- hexagonal Hf5Ge3 (space group #193), Nb_Hf (8-fold site), 1/20 substitution: r2SCAN+rVV10+SOC (remark: doubtful: it includes the strain energy of another functional's geometry) substitution energy E_sub -0.05 eV
- LaRh2NiGa4 (space group R-3m): GGA-PBEsol D(E) averaged from about 0.4 eV below to about 0.4 eV above E_F 0.477 states/eV per atom
- tetragonal Hf4Ni3P8 (space group #115), Se_P (site 3 of 4), 6.25% Se doping: r²SCAN lattice parameter a 3.577 angstrom, c lattice constant 17.53 angstrom, average of the 2 shortest interatomic distances from the doping site 2.322 angstrom, ΔV/V (per-atom volumes) 1.181 %
- orthorhombic La2CuZn4Ga3 (space group #21), Ag_Zn (site 3 of 3), 1/12 substitution: r2SCAN+D3(BJ)-ATM D(E) averaged from about 0.4 eV below to about 0.4 eV above E_F 0.416 states/eV per atom
- trigonal IrCo (space group #164): PET-OMat-S (machine-learned potential) ΔH_f 0.05 eV per atom
- monoclinic ScRh6Ga5 (space group #12), Zn_Ga (site 3 of 3), 1/15 substitution: GGA-PBEsol substitution energy E_sub 0.10 eV
- rhombohedral Na2PbMnCl6 (space group #146), S_Cl (site 1 of 2), 1/24 substitution: r²SCAN total spin moment per cell 19 μB, maximum local spin moment 4.561 μB
- monoclinic HfVO4 (space group #12): vdW-DF-cx net magnetic moment μ 0.17 Bohr magnetons per atom